{"formula": "tetragonal (P42/nmc) ZrO2 with Al on 12.5% of the cation sites and compensating vacancies on 3.12% of the O sites, with the dopants filling adjacent cation planes in turn, normal to the polar phase's a axis", "case": "stress-free, Zr28Al4O62 cell", "xc": "r2SCAN+rVV10", "Bader charge of Al (average) [e]": 2.59, "Bader charge of Zr (average) [e]": 2.69, "Bader charge of O (average) [e]": -1.38}
{"formula": "indium-doped wurtzite AlN (8.33% of cation sites)", "case": "(0001) epitaxial film, -1% biaxial strain, alloy modeled by one Al44In4N48 SQS", "xc": "r2SCAN+rVV10", "Bader charge of Al (average) [e]": 2.50, "Bader charge of In (average) [e]": 1.55, "Bader charge of N (average) [e]": -2.42}
{"formula": "wz-AlN with Ge and compensating vacancies on 12.5% and 4.17% of the cation lattice sites, respectively", "case": "fully relaxed Al40Ge6N48 supercell, one special quasi-random structure", "xc": "r2SCAN+rVV10", "Bader charge of Al (average) [e]": 2.50, "Bader charge of Ge (average) [e]": 2.08, "Bader charge of N (average) [e]": -2.34}
{"formula": "lanthanum-doped Al0.67Sc0.33N, hexagonal BN-like polymorph with planarity enforced, 8.33% cation-site doping", "case": "lattice-matched in plane to wurtzite (0001), biaxially strained by +2%, one SQS supercell (Al28Sc16La4N48)", "xc": "r2SCAN+rVV10", "Bader charge of Al (average) [e]": 2.50, "Bader charge of Sc (average) [e]": 1.86, "Bader charge of La (average) [e]": 1.74, "Bader charge of N (average) [e]": -2.23}
{"formula": "Mg/O co-substituted B1-AlN (Mg on 8.33% of cation sites, O on 8.33% of anion sites)", "case": "fully relaxed Al44Mg4N44O4 supercell, one special quasi-random structure", "xc": "r2SCAN+rVV10", "Bader charge of Al (average) [e]": 2.54, "Bader charge of Mg (average) [e]": 1.72, "Bader charge of N (average) [e]": -2.54, "Bader charge of O (average) [e]": -1.79}
{"formula": "wurtzite AlN with Zn on 12.5% of the cation sites and Ti on 12.5% of the cation sites", "case": "stress-free, one quasi-random Al36Zn6Ti6N48 cell", "xc": "r2SCAN+rVV10", "Bader charge of Al (average) [e]": 2.50, "Bader charge of Ti (average) [e]": 2.04, "Bader charge of Zn (average) [e]": 1.11, "Bader charge of N (average) [e]": -2.27}
{"formula": "wurtzite-structure AlN containing 25 at.% magnesium and 12.5 at.% tantalum relative to total cations", "case": "(0001) epitaxial film, +2% biaxial strain, alloy modeled by one Al30Mg12Ta6N48 SQS", "xc": "r2SCAN+rVV10", "Bader charge of Al (average) [e]": 2.49, "Bader charge of Ta (average) [e]": 2.52, "Bader charge of Mg (average) [e]": 1.70, "Bader charge of N (average) [e]": -2.30}
{"formula": "wurtzite-structure AlN containing 8.33 at.% zinc and 8.33 at.% zirconium relative to total cations", "case": "(0001) epitaxial film, +1% biaxial strain, alloy modeled by one Al40Zn4Zr4N48 SQS", "xc": "r2SCAN+rVV10", "Bader charge of Al (average) [e]": 2.50, "Bader charge of Zn (average) [e]": 1.09, "Bader charge of Zr (average) [e]": 2.30, "Bader charge of N (average) [e]": -2.36}
{"formula": "wurtzite Al0.75Sc0.25N with Zn on 4.17% of the cation sites and Zr on 4.17% of the cation sites", "case": "stress-free, one quasi-random Al32Sc12Zr2Zn2N48 cell", "xc": "r2SCAN+rVV10", "Bader charge of Al (average) [e]": 2.49, "Bader charge of Zr (average) [e]": 2.28, "Bader charge of Sc (average) [e]": 1.89, "Bader charge of Zn (average) [e]": 1.08, "Bader charge of N (average) [e]": -2.27}
{"formula": "lanthanum-doped AlN, hexagonal BN-like polymorph with planarity enforced, 16.7% cation-site doping", "case": "lattice-matched in plane to wurtzite (0001), biaxially strained by +2%, one SQS supercell (Al40La8N48)", "xc": "r2SCAN+rVV10", "Bader charge of Al (average) [e]": 2.49, "Bader charge of La (average) [e]": 1.82, "Bader charge of N (average) [e]": -2.38}
{"formula": "boron-doped AlN, hexagonal BN-like polymorph with planarity enforced, 12.5% cation-site doping", "case": "fully relaxed Al42B6N48 supercell, one special quasi-random structure", "xc": "r2SCAN+rVV10", "Bader charge of Al (average) [e]": 2.52, "Bader charge of B (average) [e]": 2.26, "Bader charge of N (average) [e]": -2.49}
{"formula": "layered hexagonal (held flat) AlN with B on 6.25% of the cation sites", "case": "stress-free, one quasi-random Al45B3N48 cell", "xc": "r2SCAN+rVV10", "Bader charge of Al (average) [e]": 2.52, "Bader charge of B (average) [e]": 2.25, "Bader charge of N (average) [e]": -2.51}